Simulation summary

Task: estimate the r²SCAN result for the (001) surface of CuTi2O2(PO4)2 (P21/c) (ending in Ti over O).
Answer: E_surf 1.38 J/m2

Task: estimate the r²SCAN result for the (11-20) surface of Bi3(TeO6)(BO3) (P63) (ending in Bi over Bi and 2 O).
Answer: E_surf 0.68 J/m2

Q: What does r²SCAN give for the (100) surface of NbRh (Pmma) (ending in NbRh over NbRh)?
A: The E_surf is 2.24 J/m2.

Task: estimate the r²SCAN result for the (101) surface of Tb5S7 (C2/m) (ending in S over S, S and Tb).
Answer: E_surf 0.71 J/m2